Simulation summary

With LAK on r²SCAN geometries, we obtain for a Ga atom (neighbours O at 1.83, 1.84, 1.86 and 1.88 Å; nearest metal Zn at 2.99 Å; 3.95 Å from the defect) at an O vacancy (charge +1; the missing O was bonded to 2 Ga and 1 Zn; nearest metals Ga at 1.6 Å, Zn at 1.7 Å, Ga at 2.1 Å, Zn at 3.6 Å and Zn at 3.6 Å) in amorphous InGaZnO4 generated with a cooling rate of 3 K/ps (remark: a learned potential made the glass; this form is never the stable one in HSE06) a Ns↑ − Ns↓ in the atom's PAW sphere of 0.002 electrons, a p-projected spin density integrated over the atomic PAW sphere of 0.003 electrons and an on-site d spin population (PAW sphere) of 0.001 electrons. Calculations on an O atom (neighbours Ga at 1.86 Å (which has 4 O), Ga at 1.88 Å (3 O), Zn at 1.97 Å (4 O); 2.87 Å from the defect) at an O vacancy (charge +1; the missing O was bonded to 2 Ga and 1 Zn; nearest metals Ga at 1.7 Å, Zn at 2.9 Å, Ga at 3.0 Å, Ga at 3.1 Å and Ga at 3.3 Å) in amorphous oxide with a metal composition of In:Ga:Zn = 1:3:2 with HSE06 on r²SCAN geometries (remark: a learned potential made the glass; this form is never the stable one in HSE06) yield a Ns↑ − Ns↓ in the atom's PAW sphere of 0.009 electrons and a p-projected spin density integrated over the atomic PAW sphere of 0.050 electrons. With r²SCAN, we obtain for a Zn atom (neighbours O at 1.93, 1.93 and 2.08 Å; nearest metal Ga at 2.81 Å; 2.14 Å from the defect) at an O vacancy holding one H (charge 0; as H on metal; the missing O was bonded to 2 Ga and 1 Zn; nearest metals Ga at 1.6 Å, Zn at 2.1 Å, Ga at 2.3 Å, Ga at 3.1 Å and Zn at 3.1 Å) in amorphous oxide with a metal composition of In:Ga:Zn = 1:2:1 (remark: a learned potential made the glass; this form is never the stable one in HSE06) a Ns↑ − Ns↓ in the atom's PAW sphere of 0.050 electrons, a p-projected spin density integrated over the atomic PAW sphere of 0.052 electrons and an on-site d spin population (PAW sphere) of 0.012 electrons. Calculations on an In atom (neighbours O at 2.13, 2.13, 2.15, 2.16, 2.23 and 2.27 Å; nearest metal Zn at 3.07 Å; 3.29 Å from the defect) at an O vacancy holding one H (charge 0; as H on metal; the missing O was bonded to 1 Ga and 3 Zn; nearest metals Ga at 1.8 Å, Zn at 2.0 Å, Zn at 2.0 Å, Zn at 2.6 Å and In at 3.3 Å) in amorphous oxide with a metal composition of In:Ga:Zn = 1:3:6 with LAK on r²SCAN geometries (remark: a learned potential made the glass; this form is never the stable one in HSE06) yield a Ns↑ − Ns↓ in the atom's PAW sphere of 0.002 electrons, a p-projected spin density integrated over the atomic PAW sphere of 0.001 electrons and an on-site d spin population (PAW sphere) of 0.001 electrons. Calculations on a Ga atom (neighbours O at 1.85, 1.87, 1.95 and 1.96 Å; H at 2.00 Å; nearest metal Ga at 3.12 Å; 1.83 Å from the defect) at an O vacancy holding one H (charge 0; as H on metal; the missing O was bonded to 3 Ga; nearest metals Ga at 1.8 Å, Ga at 2.0 Å, Ga at 2.6 Å, Ga at 2.7 Å and Ga at 3.0 Å) in amorphous Ga2O3 (a-Ga2O3) with HSE06 on r²SCAN geometries (remark: a learned potential made the glass; it may ionize in a larger cell; this form is never the stable one in HSE06) yield a Ns↑ − Ns↓ in the atom's PAW sphere of 0.014 electrons, a p-projected spin density integrated over the atomic PAW sphere of 0.009 electrons and an on-site d spin population (PAW sphere) of 0.001 electrons. Calculations on an In atom (neighbours O at 2.05, 2.09, 2.12, 2.32, 2.38 and 2.48 Å; nearest metal Zn at 3.13 Å; 4.02 Å from the defect) at an O vacancy (charge +1; the missing O was bonded to 1 In, 1 Ga and 2 Zn; nearest metals Ga at 1.8 Å, In at 2.0 Å, Zn at 2.6 Å, Zn at 2.8 Å and Zn at 2.9 Å) in amorphous In-Ga-Zn oxide (In:Ga:Zn = 3:1:2) with r²SCAN (remark: a learned potential made the glass; the structure isn't a minimum in HSE06; this form is never the stable one in HSE06) yield a Ns↑ − Ns↓ in the atom's PAW sphere of 0.003 electrons, a p-projected spin density integrated over the atomic PAW sphere of 0.003 electrons and an on-site d spin population (PAW sphere) of 0.002 electrons. Calculations on an H atom (neighbours Ga at 1.55 Å (which has 3 O); nearest O at 2.71 and 2.76 Å) at an O vacancy holding one H (charge 0; as H on metal; the missing O was bonded to 3 Ga; nearest metals Ga at 1.9 Å, Ga at 1.9 Å, Ga at 2.0 Å, Ga at 3.6 Å and Zn at 3.7 Å) in amorphous gallium-zinc oxide (5:1 Ga:Zn) with r²SCAN (remark: a learned potential made the glass; this form is never the stable one in HSE06) yield a Ns↑ − Ns↓ in the atom's PAW sphere of 0.026 electrons.